Simulation summary

strontium selenite (SrSeO3) in P21/m, point defect Cl_O, on the 2e position, fractional coordinates 0.83, 0.25, 0.89 by r²SCAN with HSE06 band edges → ε(+/0) − Ev 2.96 eV, Ec − ε(+/0) 2.18 eV, ε(0/−) − Ev 3.13 eV, Ec − ε(0/−) 2.02 eV
BaAlF5 in P212121, (110) surface, ending in half a plane of F over F, from the bulk band edges by r²SCAN → ionisation energy 9.31 eV
BaLa2ZnS5 in I4/mcm, (102) surface, ending in La over S by r²SCAN → mean in-plane tensile surface stress 0.3 N/m
Ca(Lu0.875Al0.125)2O4 in Pnma, configurationally random alloy by r²SCAN → volume per atom 12.7 Å³ per atom
AgMg2GaS4 in I-42m, neutral Mg vacancy, Mg-rich by r²SCAN → formation energy before relaxation 6.03 eV, ΔM_tot 2 μ_B
alpha-gallium oxide, point defect Ga_i by r²SCAN with HSE06 band edges (remark: further charges may be stable) → no. of unpaired e⁻ (charge +3) 0.00, no. of unpaired e⁻ (charge +2) 1
MgGa2SiAs4 in I-42m, self-trapped hole by r²SCAN (remark: no self-trapped carrier was found) → trapping energy E_trap 0.00 eV
α-quartz SiO2 in P3221, P on Si's site by HSE06 → total magnetisation (charge state +1) 0 μ_B, total magnetisation (charge state -1) 0 μ_B